DFT results

r2SCAN meta-GGA gives Ta₅Ni₁₃Pd₂ [#59] a shear modulus of 85 GPa and an E of 228 GPa.
r2SCAN meta-GGA gives CsTiV₂W₈Si₂₂N₄₄ [#6] a shear modulus of 44 GPa and an E of 109 GPa.
r2SCAN meta-GGA predicts that Ti8SnSi15O48 [P1] has a shear modulus of 65 GPa and an E of 163 GPa.
r2SCAN meta-GGA gives TmTa₂Pt₁₅Sn₂ [#123] a shear modulus of 76 GPa and an E of 205 GPa.
r2SCAN meta-GGA gives TaAs [P-6m2] a shear modulus of 114 GPa and an E of 283 GPa.
r2SCAN meta-GGA predicts that CuUO2Cl4 [P-1] has a shear modulus of 11 GPa and an E of 28 GPa.
r2SCAN meta-GGA predicts that alpha-calcium nitride has a shear modulus of 36 GPa and an E of 93 GPa.
r2SCAN meta-GGA predicts that Ca₆ZnMnZr₈O₂₄ [#146] has a shear modulus of 48 GPa and an E of 129 GPa.
r2SCAN+rVV10 gives Li2ZnSiTe4 [I-4] a shear modulus of 14 GPa and an E of 36 GPa.
r2SCAN meta-GGA gives Ti₈C₃N₄ [#166] a shear modulus of 181 GPa and an E of 439 GPa.
r2SCAN+rVV10 predicts that EuAg7GaSn3Te4Se8 [P1] has a shear modulus of 11 GPa and an E of 29 GPa.
r2SCAN+rVV10 predicts that V₂MoRu [#225] has a shear modulus of 127 GPa and an E of 328 GPa.